Calculated properties

[r2SCAN meta-GGA] monoclinic HfO2 in #14, In-on-Hf substitution next to a C-on-O substitution, charge +3, at a 3-fold site of O, C1 symmetry, atom: the defect's C, with 3 O, 1 In and 2 Hf as neighbours (remark: the structure may be metastable in r2SCAN): Einstein wavenumber ν̃_E in the stiffest direction with the remaining atoms held fixed = 941 1/cm, ν̃_E (intermediate-stiffness axis, all other atoms fixed) = 830 1/cm, lowest principal Einstein frequency of the atom with the rest of the lattice held fixed = 735 1/cm
[rev-vdW-DF2] the reaction CH3C(CH3)OH* → CH3C(CH2)OH* + H* on Mo(110): length of the breaking C-H bond in the transition state = 1.52 Å, magnitude of the imaginary vibrational wavenumber at the saddle point, slab kept rigid = 905 1/cm, total net Bader charge of the adsorbed species in the TS geometry = -0.57 e, E_ZPE(TS) − E_ZPE(IS) = -0.14 eV
[DFT (PBEsol)] Al3Ir in #194, r2SCAN structure: Sharvin conductance per unit area through the (0001) plane = 0.396 ×10¹⁵ S/m², Sharvin conductance per unit area through the (10-10) plane = 0.264 ×10¹⁵ S/m², Sharvin conductance per unit area through the (11-20) plane = 0.271 ×10¹⁵ S/m², Sharvin conductance per unit area through the (10-11) plane = 0.300 ×10¹⁵ S/m²
[scalar-relativistic r2SCAN] two-atom system of uncharged Cd and Te in free space, lowest electronic state found, positive if the Te end is positive: dipole moment with the atoms 1.4 Å apart = -1.42 D, dipole moment with the atoms 1.5 Å apart = -1.90 D, dipole moment with the atoms 1.6 Å apart = -2.32 D, dipole moment with the atoms 1.8 Å apart = -3.09 D, dipole moment with the atoms 2 Å apart = -3.77 D, dipole moment with the atoms 2.2 Å apart = -4.36 D
[r2SCAN+rVV10] wurtzite ZnO doped with 66.7% Mg on the cation sites, stress-free, one quasi-random Mg32Zn16O48 cell (remark: not checked against measurements): lattice parameter a = 3.257 Å, lattice constant c = 5.101 Å
[PBEsol (partly with r2SCAN force constants) + T-matrix and Boltzmann transport] MgO, B-on-Mg substitution, neutral, 1 unpaired electron, B relaxed off the site, 1e20 defects/cm³ (remark: the same calculation in r2SCAN missed its lab check; leaves out scattering by the defect's spin or reorientation): lattice contribution to the thermal conductivity at 200 K = 58.6 W/(m K), lattice contribution to the thermal conductivity at 400 K = 30.5 W/(m K), lattice contribution to the thermal conductivity at 600 K = 20.4 W/(m K)
[LAK on r2SCAN geometries] amorphous InGaZnO_x (In/Ga/Zn molar ratio 2/1/1), Ga atom (bonded to 4 O at 1.84 to 1.87 Å), defect-free, quenched sample 7 (remark: such values missed their lab check; a learned potential made the glass): ⁷¹Ga quadrupolar coupling constant C_Q = 6.0 MHz
[ωB97M-V//ωB97X-D3(BJ)] gas-phase dissociative electron attachment e⁻ + SiMe3(CH2tBu) → SiMe3⁻ + CH2tBu (remark: not checked against measurements): minimum energy thermochemically required for the reaction at 0 K = 2.94 eV
[r2SCAN+rVV10] free-standing SnO2 in the rutile structure (P42/mnm, (100) slab, thickness = 6 cation layers), bare (remark: the same calculation in HSE06 missed its lab check; the k-mesh can miss a band edge): average bulk-referenced IP of the two surfaces = 8.36 eV
[B2GP-PLYP-D3(BJ)//ωB97X-D3(BJ)] gas-phase ion-pair formation e⁻ + HfCl2(OMe) → HfCl2⁻ + OCH3⁺ (rearranged) + e⁻ (remark: not checked against measurements): minimum energy thermochemically required for the reaction at 0 K = 11.19 eV
[r2SCAN meta-GGA] Mo2N in #141, Co interstitial: Bader charge on Co = -0.69 e, magnetic moment on the Co atom = 0.0 μ_B, V_rel = 12.2 Å^3, shortest Co-Mo interatomic distance = 2.20 Å
[r2SCAN+rVV10] Gd/Ta co-doped tetragonal HfO2 (P42/nmc) with 12.5% Gd and 12.5% Ta on the cation sites, stress-free, one quasi-random Hf24Gd4Ta4O64 cell (remark: not checked against measurements; the tetragonal cell is distorted, and is tetragonal only on average): polycrystalline bulk modulus in the Hill approximation = 209 GPa, Hill shear modulus, GH = 61 GPa